First-principles data

1. monoclinic SnWO<sub>5</sub> (space group #5): M06-2X calculated minimum direct energy gap 7.168 eV
2. tetragonal VRuCoCd (space group #99): DFT-LDA (remark: doubtful) average v<sub>F</sub> 2.353 10⁵ m/s
3. monoclinic MnPt<sub>3</sub>Se<sub>8</sub> (space group #12): OFR2 (remark: doubtful: it includes the strain energy of another functional's geometry) ΔH<sub>f</sub> -0.45 eV atom⁻¹
4. CsH3Zn2S2O10 (space group C2/m): GGA-PBEsol (remark: without LO-TO splitting) highest-frequency Γ mode without LO–TO splitting 3722 1/cm
5. wurtzite InSb (space group P63mc): HSE calculated band-gap energy 0.33 eV [measured: InSb (sphalerite, F-43m): band gap 0.18 eV (at Γ)]
6. tetragonal Ta<sub>2</sub>Cu<sub>3</sub> (space group #129): GGA-PBEsol ΔH<sub>f</sub> 0.09 eV atom⁻¹
7. Ba4RhAu (space group C2/m): GGA-PBEsol bulk modulus 14 GPa
8. monoclinic Ca<sub>2</sub>CoNi<sub>3</sub> (space group #12): GGA-PBEsol ρ 5.948 g/cm^3, average nearest-neighbor distance 2.616 angstrom, lattice constant a 8.564 angstrom, b lattice parameter 5.035 angstrom, c-axis lattice parameter 4.943 angstrom, β (conventional cell) 124.4 degrees
9. trigonal PbGeSO<sub>6</sub> (space group #149): GGA-PBEsol lowest zone-center optical phonon frequency (negative if imaginary) 82.97 1/cm, orientationally averaged electronic relative permittivity ε<sub>r</sub>,∞ 4.423, static refractive index n(0) averaged over directions 2.103, birefringence (n<sub>e</sub> − n<sub>o</sub>) 0.036
10. tetragonal ordered Ba<sub>0.5</sub>Sr<sub>0.5</sub>Cl<sub>2</sub> (space group #123), +1.6% (110) biaxial strain: DFT-LDA cell volume per atom 28.4 Å3/atom
11. rhombohedral KTlI<sub>2</sub> (space group #166): SevenNet-0 (machine-learned potential) c<sub>44</sub> 7.22 GPa, polycrystalline Poisson's ratio ν (Hill average) 0.386, longitudinal sound speed in the polycrystalline material 1.899 km/s, shear sound speed (polycrystalline) 0.819 km/s, elastic Debye temperature θ<sub>D</sub> 76.66 K
12. rhombohedral MgCoNi<sub>3</sub>O<sub>8</sub> (space group #166), +1.5% (11-20) biaxial strain: r²SCAN near-Fermi-level density of states (DOS, window half-width ≈ 0.4 eV) 0.659 states/eV per atom, ΔE vs. the undeformed cell 3.274 meV/atom, average in-plane stress (tensile positive) 3.414 GPa
13. FePtNi4 (space group C2/m): EAM (force field) cell volume per atom 11.3 Å3/atom
14. tetragonal VO<sub>2</sub> (space group #141): BEEF-vdW calculated band-gap energy 0.00 eV [measured: VO2 (monoclinic M1, P21/c): band gap 0.7 eV (approximate, insulating phase below 68 C)]
15. LiAgGeN2 (space group P-4m2): GGA-PBEsol ρ 6.037 g/cm^3, average nearest-neighbor distance 2.016 angstrom, lattice constant a 3.382 angstrom, c-axis lattice parameter 5.181 angstrom, average distance from the Ge site to its 4 nearest neighbors 1.926 angstrom
16. rhombohedral Ta<sub>2</sub>Cu<sub>2</sub>C (space group #166): r²SCAN bulk modulus 188 GPa